DFT results

r2SCAN-D4//ωB97X-D3(BJ) predicts that the reaction AsCl2(g) + e⁻ → AsCl(g) + Cl⁻(g) (remark: not checked against measurements) has a thermochemical threshold at 0 K of -0.33 eV.